{"formula": "ordered Sr0.5Ca0.5O", "sg": "R-3m, No. 166", "xc": "rigid-ion Morse (force field)", "mean atomic volume [Å³/atom]": 15.2}
{"formula": "TiRu4Al3", "sg": "P4/mmm, No. 123", "xc": "SCAN", "formation enthalpy [eV atom⁻¹]": -0.91}
{"formula": "Ba2N2I", "sg": "C2/c, No. 15", "xc": "PET-OMat-S (machine-learned potential)", "formation enthalpy [eV atom⁻¹]": -1.05}
{"formula": "K4H2ClBr", "sg": "P2/m, No. 10", "case": "(001) plane strained biaxially by +3%, remaining dimensions unchanged", "xc": "r²SCAN", "remark": "without LO-TO splitting", "top zone-centre optical mode [cm-1]": 571}
{"formula": "AgAuGe2Se2S4", "sg": "Cm, No. 8", "xc": "rVV10", "ρ [g/cc]": 5.060, "mean nearest-neighbour distance [Å]": 2.357, "length of lattice vector a [Å]": 13.61, "b lattice parameter [Å]": 3.655, "c lattice constant [Å]": 9.762, "conventional unit cell angle β [°]": 95.56}
{"formula": "Ti4AuZn", "sg": "P4/mmm", "xc": "PET-OMat-S (machine-learned potential)", "softest optical mode frequency at q = 0 (negative if unstable) [cm-1]": 78.63}
{"formula": "InGaSeTe", "sg": "P3m1, No. 156", "case": "ε_biax = -0.5% in the (0001) plane", "xc": "r²SCAN+D3(BJ)", "mean atomic volume [Å³/atom]": 29.9}
{"formula": "AlNbO4", "sg": "I-4m2, No. 119", "case": "initial space group Imm2", "xc": "r²SCAN", "calculated smallest direct gap [eV]": 2.280}